V₃BaO₈ (space group P2₁/m) by r2SCAN meta-GGA → maximum local magnetic moment 0.63 μB, saturation magnetization 0.00 T, energetic preference for ferromagnetism over the lowest-lying alternative ordering -4 meV per magnetic atom
SbAsTe3 (space group P21/m), (001) surface by r²SCAN+rVV10 → ionization potential 4.69 eV